According to G0W0@r2SCAN, before the exciton, Na3Nb3O6(BO3)2 [P31m] has a calculated G₀W₀ quasiparticle gap (excitonic effects neglected) of 4.83 eV.
According to G0W0@r2SCAN, before the exciton, rhombohedral Li₄SrP₂ [R-3m] has a calculated G₀W₀ quasiparticle gap (excitonic effects neglected) of 2.11 eV.